Calculated properties

Formula & Space group & System & Theory & Remark & Result \\
\hline
orthorhombic MoO$_{3}$ & Pna2$_{1}$ & Mo self-interstitial, at the allowed chemical potentials that minimize its formation energy & r2SCAN with HSE06 band edges & further charges may be stable & formation energy with the Fermi level at midgap -2.75 eV \\
(111) perovskite-type TmRh3B surface & - & a half-occupied layer of B termination above TmRh3 & r²SCAN & - & work function Φ 4.66 eV \\
cubic Sr$_{6}$TiO$_{8}$ & Fm-3m & Sr-site vacancy & r2SCAN with HSE06 band edges & - & emission FWHM at 300 K for electron capture in charge state -1 0.67 eV \\
cubic MgIn$_{2}$S$_{4}$ & Fd-3m & (110)-oriented surface, outermost layer a half-occupied layer of S, subsurface a half-occupied layer of In, a half-occupied layer of S and MgInS$_{2}$, from the bulk band edges & HSE & - & IP 7.23 eV \\